DFT results

crystal; space group; method; remark; ΔE_f [eV per atom]
tetragonal TiRu2Pt2Al3; P4mm; r²SCAN; -; -0.95
hexagonal AuRhO2; P6_3/mmc; LDA; -; -0.79
BaSrCaF6; Imm2; r²SCAN; -; -4.19
monoclinic HfVSe4; P2/m; r2SCAN+D3(BJ); -; -1.15
orthorhombic Pb3Ge2Sn; Imm2; revTPSS; doubtful: it includes the strain energy of another functional's geometry; 0.32
trigonal LaCu2InO4; P-3m1; HSE; -; -1.72
ullmannite-type IrBiS; -; GGA-PBEsol; -; -0.31
trigonal Zr4Ge2CN; P-3m1; OFR2; -; -1.12
Cd4S3Se; Cm; HSE; -; -0.78
cubic ScIrNiIn; F-43m; optPBE-vdW; -; -0.55
Ba2Ga3Al; Cm; r²SCAN; doubtful: it includes the strain energy of another functional's geometry; -0.47
rhombohedral Mg2Cd3S5; R-3m; HSE; -; -1.02